* rhombohedral Li₅Zr₂ in R3̄m, No. 166: PBEsol (remark: without LO-TO splitting) highest phonon wavenumber at q = 0 (without LO–TO splitting) 407 cm^-1
* WMoGeSi in P3m1: PET-MAD-S 1.6 (machine-learned potential) single-crystal elastic constant C44 216.4 GPa, Poisson's ratio (Voigt–Reuss–Hill average) 0.220, longitudinal wave speed cL in a polycrystal 6.142 km s⁻¹, aggregate shear-wave velocity VS 3.679 km s⁻¹, ΘD (elastic) 487.5 K